{"formula": "gaseous AlC19H38N3O in the saturated vapor over solid Al2(C17H32N3)2(OMe)2(Me)2 (C17H32N3 has SMILES CCN(CC)C(=NC1CCCCC1)[N-]C1CCCCC1)", "case": "molecular crystal, space group C2/c, Z = 2 in the primitive cell", "xc": "r2SCAN+rVV10//rev-vdW-DF2", "remark": "the same calculation in rev-vdW-DF2 missed its lab check on differences between like compounds; melting and decomposition are ignored", "equilibrium mole fraction at the temperature corresponding to a vapor pressure of 1 mmHg": 0.99}
{"formula": "gaseous ZnC7H14O2 in the saturated vapor over solid Zn4(C5H9O2)4(Et)4 (C5H9O2 has SMILES [O-]CC1CCCO1)", "case": "molecular crystal, space group I41/a, Z = 2 in the primitive cell", "xc": "rev-vdW-DF2", "remark": "this method missed its lab check on differences between like compounds; melting and decomposition are ignored; this method overstates metal-organics' vapor pressures, on average over tenfold; this functional's sublimation energies depend on the pseudopotentials", "equilibrium mole fraction at the temperature corresponding to a vapor pressure of 1 mmHg": 1}
{"formula": "gaseous MgC18H40N2Si2 in the saturated vapor over solid Mg2(C9H20NSi)4 (C9H20NSi has SMILES C[Si](C)(C)[N-]C1CCCCC1)", "case": "molecular solid, P-1, 1 f.u. per primitive cell", "xc": "r2SCAN-D4//rev-vdW-DF2", "remark": "the same calculation in rev-vdW-DF2 missed its lab check on differences between like compounds; melting and decomposition are ignored; this method overstates metal-organics' vapor pressures, on average over tenfold; a very soft mode may overstate the entropy and pressure", "equilibrium mole fraction at the temperature corresponding to a vapor pressure of 1 mmHg": 0.68}
{"formula": "gaseous InC9H23N2O in the saturated vapor over solid In2(C7H17N2O)2(Me)4 (C7H17N2O has SMILES CN(C)CC([O-])CN(C)C)", "case": "molecular crystal, space group P-1, 1 formula unit per primitive cell, idealized ordered version of a disordered crystal", "xc": "r2SCAN+rVV10//rev-vdW-DF2", "remark": "the same calculation in rev-vdW-DF2 missed its lab check on differences between like compounds; melting and decomposition are ignored; a very soft mode may overstate the entropy and pressure", "equilibrium mole fraction at the temperature corresponding to a vapor pressure of 1 mmHg": 0.066}
{"formula": "gaseous Ag4(C10H17N2)4 in the saturated vapor over solid Ag4(C10H17N2)4 (C10H17N2 has SMILES CC1(C)CC2CC(C)(C)[N-]C2=N1)", "case": "molecular crystal, space group Fddd, 2 formula units per primitive cell, an ordered model of a disordered crystal", "xc": "PBE0-D4//rev-vdW-DF2", "remark": "the same calculation in rev-vdW-DF2 missed its lab check on differences between like compounds; melting and decomposition are ignored; this method overstates metal-organics' vapor pressures, on average over tenfold", "equilibrium mole fraction at the temperature corresponding to a vapor pressure of 1 mmHg": 1}
{"formula": "gaseous BaC18H38N8 in the saturated vapor over solid Ba2(C9H19N4)4 (C9H19N4 has SMILES CC(=CC(C)=NN(C)C)[N-]N(C)C)", "case": "molecular solid, P-1, 1 f.u. per primitive cell", "xc": "PBE0-D4//rev-vdW-DF2", "remark": "the same calculation in rev-vdW-DF2 missed its lab check on differences between like compounds; melting and decomposition are ignored; this method overstates metal-organics' vapor pressures, on average over tenfold; a very soft mode may overstate the entropy and pressure", "equilibrium mole fraction at the temperature corresponding to a vapor pressure of 1 mmHg": 1}
{"formula": "gaseous GaC13H27O2 in the saturated vapor over solid Ga2(C5H9O2)2(C4H9)4 (C5H9O2 has SMILES [O-]CC1CCCO1, C4H9 has SMILES [CH2-]C(C)C)", "case": "molecular crystal (hypothetical), prototype: Al analogue, space group: P-1, f.u. per primitive cell: 1", "xc": "rev-vdW-DF2", "remark": "this method missed its lab check on differences between like compounds; melting and decomposition are ignored; this method overstates metal-organics' vapor pressures, on average over tenfold; this functional's sublimation energies depend on the pseudopotentials", "equilibrium mole fraction at the temperature corresponding to a vapor pressure of 1 mmHg": 0.074}